DFT results

amorphous InZnO_x (In/Zn = 2/1), O atom (neighbours Zn at 2.02 Å (which has 4 O), In at 2.20 Å (6 O), In at 2.20 Å (5 O), In at 2.34 Å (6 O)), defect-free, melt-quenched sample 6, broadened by 1 eV, energy scale aligned to the experimental peak of ZnO by r²SCAN with a full core hole (remark: not checked against measurements; a learned potential made the glass) => O K-edge XAS peak cross-section (1st of 3 peaks) 1.07 Mb, O K-edge XANES peak height (absolute cross section, 2nd of 3 peaks) 0.86 Mb, O K-edge NEXAFS cross section at the 3rd of 3 maxima 0.70 Mb
amorphous InZnO_x (In/Zn = 5/1), O atom (neighbours In at 2.12 Å (which has 5 O), In at 2.12 Å (6 O), In at 2.18 Å (6 O), Zn at 2.32 Å (5 O)), defect-free, melt-quenched sample 7, broadened by 1 eV, energy scale aligned to the experimental peak of ZnO by r²SCAN with a full core hole (remark: not checked against measurements; a learned potential made the glass) => O K-edge XAS peak cross-section (1st of 3 peaks) 0.98 Mb, O K-edge XANES peak height (absolute cross section, 2nd of 3 peaks) 0.63 Mb, O K-edge NEXAFS cross section at the 3rd of 3 maxima 0.41 Mb
non-crystalline In–Ga–Zn oxide with [In]:[Ga]:[Zn] = 1:2:1, O atom (neighbours Ga at 1.86 Å (which has 4 O), Ga at 1.88 Å (4 O), Zn at 2.08 Å (4 O)), defect-free melt-quenched model 5, after rearrangement to a lower-energy configuration, 1 eV broadening, energies calibrated against the measured peak of ZnO by LAK with a full core hole on r²SCAN geometries (remark: not checked against measurements; a learned potential made the glass) => O K-edge XAS peak cross-section (1st of 2 peaks) 1.25 Mb, O K-edge XANES peak height (absolute cross section, 2nd of 2 peaks) 0.69 Mb
amorphous InZnO_x (In/Zn = 1/3), O atom (neighbours Zn at 1.94 Å (which has 3 O), Zn at 2.01 Å (4 O), Zn at 2.02 Å (4 O), Zn at 2.15 Å (4 O); 1.52 Å from the defect) at an O vacancy (charge +2; the missing O was bonded to 4 Zn; nearest metals Zn at 1.8 Å, Zn at 1.9 Å, Zn at 2.0 Å, Zn at 2.1 Å and Zn at 3.0 Å), smeared by 1 eV, energy axis anchored to the peak position measured for ZnO by LAK with a full core hole on r²SCAN geometries (remark: not checked against measurements; a learned potential made the glass) => O K-edge XAS peak cross-section (1st of 3 peaks) 1.01 Mb, O K-edge XANES peak height (absolute cross section, 2nd of 3 peaks) 0.83 Mb, O K-edge NEXAFS cross section at the 3rd of 3 maxima 0.52 Mb
amorphous In-Ga-Zn oxide (In:Ga:Zn = 3:2:1), O atom (neighbours Ga at 1.85 Å (which has 4 O), In at 2.05 Å (5 O), In at 2.12 Å (6 O)), defect-free, quenched sample 4, 1 eV broadening, energy scale calibrated to ZnO's measured peak by LAK with a full core hole on r²SCAN geometries (remark: not checked against measurements; a learned potential made the glass) => O K-edge XAS peak cross-section (1st of 2 peaks) 0.89 Mb, O K-edge XANES peak height (absolute cross section, 2nd of 2 peaks) 0.85 Mb